DFT results

trigonal intermetallic InAl₂Bi₃ (P3m1)
functional: PET-OMat-S (machine-learned potential)
remark: without LO-TO splitting
highest zone-center phonon: 272 cm⁻¹

monoclinic TaWGe₂Si₂ (C2)
functional: PET-OMat-S (machine-learned potential)
lowest optical phonon at the zone centre (negative if imaginary): 111.9 cm⁻¹